When C<sub>3</sub>TaTiW in P-6 is calculated with rev-vdW-DF2, the elastic modulus C<sub>33</sub> is 742.1 GPa, the elastic modulus C<sub>44</sub> is 85.45 GPa, the Voigt-Reuss-Hill Poisson ratio ν<sub>VRH</sub> is 0.298, the speed of sound (longitudinal, polycrystalline) is 6.386 km s⁻¹, the transverse sound velocity v<sub>t</sub> of the polycrystalline aggregate is 3.423 km s⁻¹ and the elastic Debye temperature θ<sub>D</sub> is 513.4 K.
When MgS<sub>2</sub>Se<sub>2</sub>Zn<sub>3</sub> in R3m is calculated with PBEsol, the ε(0) is 9.1.
When Ge<sub>3</sub>Pt<sub>6</sub>Si in C2/m (uniaxial strain ∥ [100]: -0.8%) is calculated with LDA, the calculated electronic band gap is 0.00 eV.
When HfMgO<sub>5</sub>Si in Cc (under 4 GPa pressure) is calculated with PBEsol (remark: without LO-TO splitting), the maximum zone-center phonon frequency (no LO-TO splitting) is 995 cm-1.
We ran r2SCAN on Ga3SiCN3 in Pm and found that its formation energy from the elements is -0.63 eV per atom.
We ran PBEsol on AsF<sub>4</sub>Fr<sub>2</sub>H<sub>2</sub>K in I4/mmm (remark: without LO-TO splitting) and found that its maximum zone-center phonon frequency (no LO-TO splitting) is 1194 cm-1.
We ran PET-OMAD-S (machine-learned potential) on Na<sub>2</sub>S<sub>4</sub>SnZr in P2/m and found that its G<sub>Hill</sub> is 29.49 GPa, its Young's modulus (Voigt–Reuss–Hill average) is 71.85 GPa, its Voigt-Reuss-Hill Poisson ratio ν<sub>VRH</sub> is 0.218, its speed of sound (longitudinal, polycrystalline) is 4.694 km s⁻¹, its transverse sound velocity v<sub>t</sub> of the polycrystalline aggregate is 2.819 km s⁻¹ and its elastic Debye temperature θ<sub>D</sub> is 333.9 K.
When Al<sub>4</sub>Ga<sub>3</sub>InLa<sub>2</sub> in Amm2 is calculated with HSE06, the mean density of states in a window of roughly ±0.4 eV centred on E<sub>F</sub> is 0.395 states/eV per atom, the largest normal-mode wavenumber at the simulation cell's Brillouin-zone center is 289.1 cm-1 and the mixing energy relative to LaGa<sub>2</sub>Al<sub>2</sub> and LaIn<sub>2</sub>Al<sub>2</sub> in the I4/mmm structure is 6.798 meV atom⁻¹.